Computed values

* Si(001)-(2×1):H with rebonded SB steps, reaction Si2H6(g) + H* → Si2H5* + H2(g) (exchange with a surface group; the molecule's Si atom gives one of its own H atoms to the leaving group, and takes the surface's) at a surface Si atom that is rebonded to a step, 4.73 nm² surface cell: transition-state theory on rev-vdW-DF2//r²SCAN+rVV10 (remark: not checked against measurements) log10 of the rate coefficient in s⁻¹ for crossing the barrier out of the adsorbed state at 800 °C 4.5, log10 of the rate coefficient in s⁻¹ for crossing the barrier out of the adsorbed state at 1000 °C 6.0
* α-cristobalite SiO2(101) with 4.9 single Si-OH groups per nm², reaction In-O-H* + HfCl4 → In-O-HfCl3* + HCl (next cycle's ligand exchange; following O-H* + InMe3 → O-InMe2* + CH4 and then O-InMe2* + H2O → O-InMe(OH)* + CH4 and then O-InMe(OH)* + H2O → O-In(OH)2* + CH4; the grafted In is bonded to one O and one OH of the surface), 1.63 nm² surface cell: transition-state theory on r²SCAN+rVV10 (remark: this method missed its lab check on barriers; the products lie above the transition state) log10 of the rate coefficient in s⁻¹ for crossing the barrier out of the adsorbed state at 100 °C -2.8, log10 of the rate coefficient in s⁻¹ for crossing the barrier out of the adsorbed state at 200 °C 0.7, log10 of the rate coefficient in s⁻¹ for crossing the barrier out of the adsorbed state at 300 °C 3.0, log10 of the rate coefficient in s⁻¹ for crossing the barrier out of the adsorbed state at 400 °C 4.6
* clean Si(001)-2×1 with its top two layers of Ge, reaction Si2H6(g) → SiH3* + SiH3* (dissociative adsorption; the two halves go to neighbouring atoms of two dimers in one row) at whichever two nearby dimer atoms give the lowest path (bare Ge and bare Ge), 2.36 nm² surface cell: transition-state theory on r²SCAN+rVV10 (remark: this method missed its lab check on barriers) log10 of the rate coefficient in s⁻¹ for crossing the barrier out of the adsorbed state at 800 °C 7.5, log10 of the rate coefficient in s⁻¹ for crossing the barrier out of the adsorbed state at 1000 °C 8.2